Computed values

- amorphous oxide of Ga and Zn in the atomic ratio 5:1, Ga atom (neighbours O at 1.78, 1.84, 1.88 and 2.09 Å; nearest metal Ga at 3.11 Å; 1.68 Å from the defect) at an O vacancy (charge +2; the missing O was bonded to 3 Ga; nearest metals Ga at 1.7 Å, Ga at 2.4 Å, Ga at 2.7 Å, Ga at 2.9 Å and Ga at 3.2 Å): LAK ΔSCF on r2SCAN geometries (remark: not checked against measurements; a learned potential made the glass; without the cell's charged background, about 0.2 eV higher per unit of positive charge) ΔBE(Ga 2p) relative to the Ga mean in the defect-free film 0.40 eV
- amorphous Ga₂O₃ (a-Ga₂O₃), Ga atom (with a share of the trapped electrons; neighbours O at 1.87, 1.88 and 1.91 Å; nearest metal Ga at 2.50 Å; 1.5 Å from the defect) at an O vacancy (charge 0; the missing O was bonded to 3 Ga; nearest metals Ga at 1.5 Å, Ga at 1.6 Å, Ga at 2.1 Å, Ga at 3.2 Å and Ga at 3.4 Å): LAK ΔSCF on r2SCAN geometries (remark: not checked against measurements; a learned potential made the glass) ΔBE(Ga 2p) relative to the Ga mean in the defect-free film -0.60 eV